Calculated properties

[RPBE on rescaled r2SCAN geometries] Au (No. 225), cleavage through a sheet of Ni on Au sites in the (111) plane, 3.39 Ni atoms/nm² (1 per 4 primitive surface cells), charge-neutral supercell, cleaved between atomic layers 2.38 Å apart (remark: the same calculation in r2SCAN missed its lab check; may be of another magnetic state): change in relaxed ideal work of fracture per Ni atom (energy at the new surface minus that in the bulk, negative if embrittling) = 0.46 eV, relaxed (W_sep − W_sep,pure)/W_sep,pure = 22.5 %